BaCu2S2 (space group I4/mmm, tetragonal), uniaxial [100] strain of +1% by PET-MAD-S 1.6 (machine-learned potential) (remark: without LO-TO splitting) -> highest zone-center phonon frequency 293 cm⁻¹
rocksalt YbSe (space group Fm-3m, cubic) by PET-OMat-S (machine-learned potential) (remark: without LO-TO splitting) -> highest zone-center phonon frequency 181 cm⁻¹
Au3Cd (space group Pm-3m) by PET-OMAD-S (machine-learned potential) (remark: without LO-TO splitting) -> highest zone-center phonon frequency 146 cm⁻¹
2H-CuScO2 (space group P6_3/mmc, hexagonal) by PBEsol (remark: without LO-TO splitting) -> highest zone-center phonon frequency 740 cm⁻¹